| crystal | space group | theory | remark | E<sub>mix</sub> (ref. AlGaAs<sub>2</sub> and ScGaAs<sub>2</sub>, both P3m1) [meV/atom] |
|---|---|---|---|---|
| ScAl<sub>2</sub>Ga<sub>3</sub>As<sub>6</sub> | P31m | r2SCANh | doubtful: it includes the strain energy of another functional's geometry | 5.424 |